Computed values

| Formula | Space group | Case | Functional | Remark | Result |
|---|---|---|---|---|---|
| amorphous SiO2 with a surface OH density of 4.1 nm⁻² | - | band of the Si-O stretch of OH bonded to Si (one mode per cell) at the reacting site after the step O-H* + SiPh(OMe)3 → O-SiPh(OMe)2* + MeOH, 1.5 nm² cell | r2SCAN+rVV10 | one small patch, and a learned potential made the glass; the product may have lower forms | avg. bond length (stretching bonds) 1.607 angstrom; Cartesian IFC between the bonded atoms in the bond direction 29.8 eV/Å²; assigned motion's contribution to the vibrational band 72 % |
| HfO2 | Pca21 | N–Al defect pair (N_O–Al_Hf), charge +1, spin 1/2, on the O site with 3 Hf at a mean 2.10 Å, about C1 symmetry, nucleus: Al with 4 O at 1.81 to 2.02 Å and 1 N at 1.93 Å, part of the defect, 1.93 Å from the atom with the most spin | r2SCAN on HSE06 geometries | the electron may be partly the host's own; the isotropic part lacks core polarization | a_iso(²⁷Al) -36.1 MHz; ²⁷Al dipolar hyperfine coupling b (A∥ = a_iso + 2b) 0.66 MHz |
| Pt2Al3 | P-3m1 | unsupported (01-12) film with a thickness of 1.06 nm, made, 15 atomic layers, 300 K, current along [01-1-1] | PBEsol on rescaled r2SCAN geometries | not checked against measurements | ballistic electrical conductance per unit width with a rigid -0.2 eV shift of the Fermi level 4.80 G₀/nm; ballistic electrical conductance per unit width with a rigid -0.1 eV shift of the Fermi level 3.68 G₀/nm; ballistic electrical conductance per unit width with a rigid +0.1 eV shift of the Fermi level 3.85 G₀/nm; ballistic electrical conductance per unit width with a rigid +0.2 eV shift of the Fermi level 3.81 G₀/nm |
| AlN(10-10) with all outermost Al and N atoms singly capped by F and H respectively | - | etch step *NH + HI(g) → I (on 1 Al) + *NH-H (HI splitting its H-I bond), 0.93 nm² cell | r2SCAN+rVV10 | not checked against measurements | forward barrier from the adsorbed state 2.44 eV; ΔE‡ measured from the separated reactants 2.01 eV; reverse activation energy 0.17 eV; ΔE‡_overall (maximum of Ej − Ei with state j after state i) 2.44 eV |
| bare Ru(0001) | - | C atom (bonded to O and Cr; one of 3 alike) of intact adsorbed Cr(CO)6, coverage 0.99 per nm² | RPBE ΔSCF on r2SCAN+rVV10 geometries | its lab check passed, but had no case like this; at best metastable, as a reacted form is lower | BE(C 1s) relative to the Fermi edge with single-line experimental calibration 285.91 eV |
| Cu | Fm-3m | Ir_Cu-H_i pair, 108-site supercell, 1.74 Å apart, sharing 4 host neighbours, H beside 5 Cu | PBEsol on rescaled r2SCAN geometries | not checked against measurements | binding energy Eb (positive values indicate an attractive interaction) 0.133 eV |
| adsorbate-free IrO2(110) | - | etch step CCl4(g) → CCl3 (on 1 Ir) + Cl (on 1 Ir), where the CCl3 is held only through its Cl, with no bond from its C to the surface (CCl4 breaking its C-Cl bond), 1.20 nm² cell | r2SCAN+rVV10 | not checked against measurements | adsorption energy of the unreacted molecule (negative = exothermic) -1.96 eV |
| non-crystalline In-Ga oxide of metal composition In:Ga = 1:5 | - | O atom (of a hydroxyl; neighbours Ga at 1.99 Å (which has 5 O), Ga at 1.99 Å (4 O), Ga at 2.03 Å (5 O); H at 0.998 Å; 1.0 Å from the defect) at an O vacancy with two H 4.2 and 7.2 Å away (charge +2; as one H on metal and a hydroxyl; the missing O was bonded to 3 Ga; the metals nearest to the vacant site are Ga at 1.9 Å, Ga at 2.2 Å, Ga at 2.3 Å, Ga at 3.0 Å and Ga at 3.0 Å) | r2SCAN | not checked against measurements; a learned potential made the glass; without the cell's charged background, about 0.2 eV higher per unit of positive charge; with the core hole its sign may differ | initial-state O 1s core-level binding energy shift relative to the O average in the defect-free film 1.61 eV; initial-state O 1s core-level shift (CLS) from the same atom's binding energy in the pristine structure 1.58 eV |
| N diffusion along the coincidence interface of Rh(111) with N-terminated TiN(111) | - | matched at 16:13 surface cells, rotated by 13.9°, TiN strained by -0.4% and -0.4% | RPBE | the same calculation in r2SCAN missed its lab check; an idealized interface | migration activation energy Em of the N interstitial along [-101] 1.08 eV; migration activation energy Em of the N interstitial along [1-21] 1.08 eV |
| H/Si(100)-(2×1) with H-Si-Si-H dimers | - | etch step (*Si)2(*SiH)Si• + Cl2(g) → (*Si)2(*SiH)SiCl + Cl(g) (the dangling bond taking Cl from Cl2), 1.18 nm² cell | r2SCAN+rVV10 | this method missed its lab check on barriers; semilocal DFT tends to lower or remove radicals' barriers; without the halogen atom's spin-orbit coupling | ΔE‡ measured from the separated reactants -0.19 eV |
| aqueous conversion of [Ce(P2O7)(H2O)6]⁻ (square antiprismatic, doublet, ligand bound by 2 phosphoryl O) to [Ce(P2O7)(H2O)5]⁻ (capped octahedral, doublet, ligand bound by 2 phosphoryl O) | - | balanced by liquid water; ligand, in any protonation state: pyrophosphate | r2SCAN-D4/SMD//B3LYP-D4 with no outer waters | not checked against measurements; Ce's f orbital was held fixed, which can move it by several kJ/mol | ΔG° at 25 °C 3.3 kJ/mol |
| the gas-phase dissociative ionization e⁻ + Cu(acac)(NMe3) → Cu(acac)⁺ + NMe3 + 2 e⁻ | - | acac: acetylacetonato | B2GP-PLYP-D3(BJ)//ωB97X-D3(BJ) | not checked against measurements; the double hybrid and the other functionals disagree | thermochemical onset at 0 K 9.80 eV |
| heavily Mg-doped Si3Ge (P-4m2) with 2.08% substitution on the Si sublattice (7.5×10²⁰ cm⁻³) | - | ordered alloy, periodic array of neutral dopants, site beside 2 Si and 2 Ge, at the undoped r2SCAN lattice, a competing form, moved to the site beside 4 Si, site symmetry -42m | r2SCAN | not checked against measurements | ΔE relative to the preferred form with site symmetry mm2 0.39 eV; average bond length around Mg 2.546 angstrom; Mg offset from the regular lattice position 0.00 angstrom; total magnetization per dopant atom 1.26 Bohr magnetons |
| diffusion of the pair of substitutional Pd and a vacancy on Ni sites in bulk CsCl-type NiAl | - | - | RPBE | not checked against measurements | energy barrier for migration 2.33 eV |
| In_4 on clean RuO2(110) | - | unreacted with the surface | PBEsol | the same calculation in r2SCAN+rVV10 missed its lab check; the slab's magnetism may be an artefact | total energy difference, heaped or upright configuration minus flat-lying configuration 0.48 eV |
| Rh(100) slab carrying adsorbed Rh(cyclo[CH2CH2CHCHCH2CHCHCH]) | - | - | RPBE//rev-vdW-DF2 | the same calculation in rev-vdW-DF2 missed its lab check | formation energy relative to Rh(s), CH4(g) and H2(g) 9.65 eV |